[PBEsol] Ag₂NiGaF₈ (010) (Cmmm), 3.7 Å film (remark: doubtful): spin polarisation near the Fermi level = -21.75 %